DFT results

- gaseous IrCp(C2H4)2⁻, doublet, anion of: (cyclopentadienyl)bis(ethylene)iridium: ωB97X-D3(BJ) (remark: the ion is at best metastable) shortest Ir-C distance (center to ligand) 2.066 Å, longest Ir-C distance (center to ligand) 2.784 Å, C2H4-Ir-C2H4 angle 100 degrees, smallest C2H4-Ir-Cp angle 128 degrees, largest C2H4-Ir-Cp angle 131 degrees
- the gas-phase ligand exchange WH2Cp2 + Al(CH3)2Cl → WHCp2Cl + AlH(CH3)2: transition-state theory with Eckart tunneling on PW6B95-D3(BJ)//ωB97X-D3(BJ) (remark: not checked against measurements) log10 of the rate constant in cm³ molecule⁻¹ s⁻¹ (100 °C, high-pressure limit) -28.7, log10 of the rate constant in cm³ molecule⁻¹ s⁻¹ (200 °C, high-pressure limit) -26.0, log10 of the rate constant in cm³ molecule⁻¹ s⁻¹ (300 °C, high-pressure limit) -24.1, log10 of the rate constant in cm³ molecule⁻¹ s⁻¹ (400 °C, high-pressure limit) -22.8